| crystal | symmetry | method | result | experiment |
|---|---|---|---|---|
| CdAl₄As₄S | R3m | r2SCAN+rVV10 | ρ 3.97 g/cm3; energy above the convex hull of competing phases -11 meV per atom; cohesive energy Ec 3.82 eV/atom | - |
| Ba₈Zr₇WO₂₄ | Pm-3m | r2SCAN0 | ρ 6.61 g/cm3; energy above the convex hull of competing phases 21 meV per atom | - |
| Cu₃SiO₄ | Cccm | r2SCAN+U+rVV10 | ρ 4.75 g/cm3; energy above the convex hull of competing phases 77 meV per atom | - |
| Ce₂Zn₁₇ | R-3m | r2SCAN | ρ 7.60 g/cm3; energy above the convex hull of competing phases -6 meV per atom; cohesive energy Ec 2.01 eV/atom; N(EF) 0.28 per eV per atom | - |
| Mg₅Al₇O₁₆ | P2/m | r2SCAN | ρ 3.49 g/cm3; energy above the convex hull of competing phases 56 meV per atom; cohesive energy Ec 5.94 eV/atom; N(EF) 0.22 per eV per atom | - |
| Pd₅TlAs | P4/mmm | r2SCAN | ρ 11.66 g/cm3; energy above the convex hull of competing phases -56 meV per atom; cohesive energy Ec 4.01 eV/atom; N(EF) 0.15 per eV per atom | - |
| Zn₂NiTeO₆ | C2/c | r2SCAN+U | ρ 6.32 g/cm3; energy above the convex hull of competing phases 46 meV per atom | - |
| Li₅GeAs₃ | C2/c | r2SCAN | ρ 3.35 g/cm3; energy above the convex hull of competing phases 39 meV per atom; cohesive energy Ec 2.87 eV/atom; N(EF) 0.18 per eV per atom | Li5GeAs3 (Fm-3m): density 3.27 g/cm³ (x-ray density) |
| TiB | Cmcm | r2SCAN | ρ 4.60 g/cm3; energy above the convex hull of competing phases -14 meV per atom; cohesive energy Ec 6.33 eV/atom; N(EF) 0.46 per eV per atom | TiB (Pnma): density 4.565 g/cm³ (X-ray density), cohesive energy 279 kcal/mol (298 K) |
| Sc8As4S3 | C2/m | r2SCAN | ρ 4.15 g/cm3; energy above the convex hull of competing phases 39 meV per atom; cohesive energy Ec 5.18 eV/atom; N(EF) 0.47 per eV per atom | - |
| MgNb₃Ru₄ | I4/mmm | r2SCAN | ρ 9.53 g/cm3; energy above the convex hull of competing phases -17 meV per atom; cohesive energy Ec 6.14 eV/atom; N(EF) 0.41 per eV per atom | - |
| Mg24Zn4Ni3SnO32 | I4/mmm | r2SCAN+U | ρ 4.49 g/cm3; energy above the convex hull of competing phases 82 meV per atom; N(EF) 0.02 per eV per atom | - |
| V₅GaC₂ | P6₃/mmc | r2SCAN | ρ 6.21 g/cm3; energy above the convex hull of competing phases 82 meV per atom; cohesive energy Ec 5.62 eV/atom; N(EF) 0.65 per eV per atom | - |
| Zr5N3 | C2/c | r2SCAN | ρ 6.82 g/cm3; energy above the convex hull of competing phases 23 meV per atom; cohesive energy Ec 6.85 eV/atom; N(EF) 0.48 per eV per atom | - |
| MgSnF₆ | Fm-3m | r2SCAN | ρ 3.49 g/cm3; cohesive energy Ec 4.44 eV/atom | - |
| HfZrO₄ | P2₁/c | SCAN | ρ 7.31 g/cm3 | - |
| Sc3MoN4 | P2/c | r2SCAN+rVV10 | ρ 5.50 g/cm3; energy above the convex hull of competing phases -10 meV per atom; cohesive energy Ec 6.58 eV/atom | - |
| CaLa₂C | P-3m1 | r2SCAN | ρ 4.30 g/cm3; cohesive energy Ec 4.53 eV/atom | - |
| Sr₁₆Al₂₄O₄₉Se₃ | F-43m | r2SCAN | ρ 3.21 g/cm3; cohesive energy Ec 6.08 eV/atom | - |
| Ag₂CdSiTe₂Se₂ | P1 | r2SCAN+rVV10 | ρ 5.72 g/cm3; energy above the convex hull of competing phases 56 meV per atom; cohesive energy Ec 3.16 eV/atom | - |
| SrAg₆Ge₂ | P4/mmm | r2SCAN | ρ 8.23 g/cm3; energy above the convex hull of competing phases 29 meV per atom; cohesive energy Ec 3.15 eV/atom; N(EF) 0.29 per eV per atom | - |
| Ba₂GdMoO₆ | C2/m | r2SCAN+U | ρ 6.83 g/cm3; energy above the convex hull of competing phases -18 meV per atom | - |
| Ca5Ti2N6 | C2/c | r2SCAN | ρ 3.04 g/cm3; energy above the convex hull of competing phases 71 meV per atom; cohesive energy Ec 5.10 eV/atom | - |
| Sr7Mg16PtP16 | Cm | PBEsol | ρ 3.11 g/cm3; energy above the convex hull of competing phases 83 meV per atom; N(EF) 0.25 per eV per atom | - |